monoclinic LaNb₃O₉ [P2₁/m, No. 11], (101̄) face by r²SCAN -> adsorption energy of intact H₂ (r²SCAN) -0.11 eV
orthorhombic YCrO₃, (121) face by r²SCAN -> adsorption energy of intact H₂ (r²SCAN) -0.23 eV
orthorhombic Rb₂MnO₄ [Pnma, No. 62], (001) face by r²SCAN -> adsorption energy of intact H₂ (r²SCAN) -0.06 eV
Zr4N5 [C2/m], (31-2) surface by r²SCAN -> adsorption energy of intact H₂ (r²SCAN) -0.14 eV
Zr₂AlN MAX phase, (101̄0) face by r²SCAN -> adsorption energy of intact H₂ (r²SCAN) -0.28 eV
tetragonal WSi₂ [I4/mmm, No. 139], (110) face by r²SCAN -> adsorption energy of intact H₂ (r²SCAN) -0.74 eV
orthorhombic Dy₃Co₂In₂ [Cmmm, No. 65], (010) face by r²SCAN -> adsorption energy of intact H₂ (r²SCAN) -0.10 eV
tetragonal Y₅CuTe₄ [I4/m, No. 87], (001) face by r²SCAN -> adsorption energy of intact H₂ (r²SCAN) -0.22 eV
tetragonal HfCuSiAs [P4/nmm, No. 129], (112) face by r²SCAN -> adsorption energy of intact H₂ (r²SCAN) -0.32 eV
SrAg8Al4 [I4/mmm], (100) surface by r²SCAN -> adsorption energy of intact H₂ (r²SCAN) -0.07 eV
orthorhombic Nd₃ZnN [Pnma, No. 62], (010) face by r²SCAN -> adsorption energy of intact H₂ (r²SCAN) -0.24 eV
tetragonal ScSnO [P4/nmm, No. 129], (102) face by r²SCAN -> adsorption energy of intact H₂ (r²SCAN) -0.17 eV
tetragonal BaCo₂P₂ [I4/mmm, No. 139], (103) face by r²SCAN -> adsorption energy of intact H₂ (r²SCAN) -0.21 eV
güggenite (Cu₂MgO₃), (001) face by r²SCAN -> adsorption energy of intact H₂ (r²SCAN) -0.11 eV
tetragonal MgGa₂SiAs₄ [I4̄2m, No. 121], (102) face by r²SCAN -> adsorption energy of intact H₂ (r²SCAN) -0.09 eV
tetragonal Ag₄SnSe₅ [I4/m, No. 87], (312) face by r²SCAN -> adsorption energy of intact H₂ (r²SCAN) -0.13 eV
orthorhombic Er₂Co₂Sn [Immm, No. 71], (001) face by r²SCAN -> adsorption energy of intact H₂ (r²SCAN) -0.08 eV
tetragonal NdGaSi [I4₁md, No. 109], (112) face by r²SCAN -> adsorption energy of intact H₂ (r²SCAN) -0.18 eV
orthorhombic AgCdInSe₃ [C222₁, No. 20], (110) face by r²SCAN -> adsorption energy of intact H₂ (r²SCAN) -0.05 eV
orthorhombic LaSnBi [Cmcm, No. 63], (021) face by r²SCAN -> adsorption energy of intact H₂ (r²SCAN) -0.16 eV
orthorhombic ScTi₂N [Cmmm, No. 65], (100) face by r²SCAN -> adsorption energy of intact H₂ (r²SCAN) -0.11 eV
Zr2N [P42/mnm], (110) surface by r²SCAN -> adsorption energy of intact H₂ (r²SCAN) -0.31 eV
MAX-phase Zr₂InN, (101̄0) face by r²SCAN -> adsorption energy of intact H₂ (r²SCAN) -0.23 eV
monoclinic Ta₁₁Al₄ [P2/m, No. 10], (101̄) face by r²SCAN -> adsorption energy of intact H₂ (r²SCAN) -0.62 eV